First-principles data

r2SCAN meta-GGA gives Y2O3 (R-3c) a formation energy per atom of -3.82 eV atom⁻¹. Experimentally, Y2O3 (Ia-3) has a formation enthalpy of -1900 kJ/mol (298 K). HSE06 hybrid DFT gives tetragonal CoK2CsO2 (I4/mmm, no. 139) a calculated bandgap of 2.61 eV. r2SCAN meta-GGA predicts that orthorhombic Pt3Co3Ti2 (Pmmm, no. 47) has a theoretical density of 13.28 g/cm³, a formation energy with respect to competing phases of 6 meV per atom, a cohesive energy of 5.70 eV atom⁻¹ and a density of states at the Fermi energy of 0.30 per eV per atom. r2SCAN meta-GGA predicts that the (10-11) surface of Ba2MgC6O6N6 (R-3) (remark: perhaps lowered by a distortion) has a surface energy σ of 0.51 J/m2. derived from ABINIT (r²SCAN) and from the RPA on formation and cohesion (on r²SCAN's orbitals) gives tetragonal HgPd5Se (P4/mmm, no. 123) a shift in formation energy E_f on going from DFT to RPA of -0.019 eV atom⁻¹. r2SCAN meta-GGA gives orthorhombic Co2SrH6(111) (Pmma, no. 51) a surface energy σ of 0.68 J/m2. r2SCAN meta-GGA predicts that Ti3MoRh (Cmcm) has a first-step H2 uptake by mass of 0.38 %. a test of r²SCAN's magnetic order (no splitting calculated) gives orthorhombic ZrGd2O5 (Cmcm, no. 63) (remark: not an altermagnet) a HSE06-calculated average altermagnetic (AM) splitting of opposite-spin bands of 0.000 eV.